CaZrO3 (Pnma) by DFT (PBEsol) => hole conductivity effective mass (directional harmonic mean) 1.516 m0
Ga6AlP3As4 (R3m), +3% [11-20] uniaxial strain, lateral dimensions fixed by AM05 => hole conductivity effective mass (directional harmonic mean) 0.152 m0
SnHfSi2O8 (Pm) by vdW-DF-cx => hole conductivity effective mass (directional harmonic mean) 1.706 m0
GeSi2N4 (R3m), pressure: 4 GPa by TPSS => hole conductivity effective mass (directional harmonic mean) 0.860 m0
Cu2S (Pn-3m) by DFT (PBEsol) => hole conductivity effective mass (directional harmonic mean) 0.457 m0, elastic modulus C11 77.74 GPa, elastic modulus C12 75.20 GPa, elastic modulus C44 -0.40 GPa; vs experimental value: Cu2S (P21/c): hole mass 1.7 m_e (approximate, p-type bulk)
ordered CdGa0.5In1.5O4 (R-3m) by DFT (r2SCAN) (remark: doubtful) => hole conductivity effective mass (directional harmonic mean) 1.629 m0
LiF (Fm-3m), at 5 GPa by DFT (r2SCAN) (remark: doubtful) => hole conductivity effective mass (directional harmonic mean) 2.311 m0
In2AlAs3 (Pm), +2.4% uniaxial strain along [100], other dimensions held by DFT (r2SCAN) => hole conductivity effective mass (directional harmonic mean) 0.104 m0, E(ε) − E(0) 5.227 meV per atom, σ (uniaxial, tension positive) 2.623 GPa
KYTi2O6 (I-42m) by AM05 => hole conductivity effective mass (directional harmonic mean) 1.059 m0
RbMg2BO3F2 (R32) by DFT (PBE) => hole conductivity effective mass (directional harmonic mean) 3.677 m0
GeBi3SbSe7 (P3m1) by r2SCAN+rVV10 => hole conductivity effective mass (directional harmonic mean) 0.265 m0
β-CrPO4, ε_biax = +1.5% in the (001) plane by DFT (PBEsol) (remark: not the ground state) => hole conductivity effective mass (directional harmonic mean) 2.122 m0, largest atomic spin magnetic moment 2.797 μB, E(ε) − E(0) 3.873 meV per atom, average in-plane stress (tensile positive) 4.360 GPa; vs experimental value: unstrained CrPO4 (β, CrVO4 type, Cmcm): ordered moment 2.5 μB (for Cr, neutron diffraction)
LiAgCl2 (R-3m) by r2SCAN+D3(BJ) => hole conductivity effective mass (directional harmonic mean) 1.012 m0
ScAlO3 (R32), uniaxially strained by -2% along [0001] by DFT (PBEsol) => hole conductivity effective mass (directional harmonic mean) 1.108 m0, E(ε) − E(0) 3.392 meV per atom, σ (uniaxial, tension positive) -5.089 GPa
InF3 (Pm-3m), ε_biax = -3.6% in the (001) plane by DFT-LDA (remark: doubtful) => hole conductivity effective mass (directional harmonic mean) 0.855 m0
InTeCl (P63mc) by PBE+D3(BJ) => hole conductivity effective mass (directional harmonic mean) 0.368 m0
ScInAlN3 (C2/m), ε_biax = -1.2% in the (100) plane by DFT-LDA (remark: doubtful) => hole conductivity effective mass (directional harmonic mean) 0.471 m0
TaVO5 (Pmm2), shear strain of +1.5% between the [010] and [001] directions by DFT (PBE) => hole conductivity effective mass (directional harmonic mean) 2.794 m0, E(ε) − E(0) 0.508 meV per atom, τ 0.814 GPa
tetragonal PbTiO3, +1.6% biaxial strain in (110), no Poisson relaxation by DFT-LDA => hole conductivity effective mass (directional harmonic mean) 0.467 m0, E(ε) − E(0) 5.085 meV per atom, average in-plane stress (tensile positive) 4.048 GPa
BiSb3Se3Te3, nanosheet by DFT (PBEsol) (remark: doubtful) => hole conductivity effective mass (directional harmonic mean) 0.309 m0
Lu2YSc3O9 (P3m1), ε_biax = +1.5% in the (0001) plane by AM05 => hole conductivity effective mass (directional harmonic mean) 0.926 m0
GeTi3O8 (R3m), +3.6% biaxial strain in (0001), no Poisson relaxation by GFN1-xTB (tight binding) (remark: doubtful) => hole conductivity effective mass (directional harmonic mean) 2.594 m0
CaHfTa2O8 (P2), uniaxially strained by -2.4% along [001] by optB88-vdW (remark: doubtful) => hole conductivity effective mass (directional harmonic mean) 2.916 m0
cubic Y2O3 (Ia-3) by DFT (PBE) (remark: doubtful) => hole conductivity effective mass (directional harmonic mean) 4.631 m0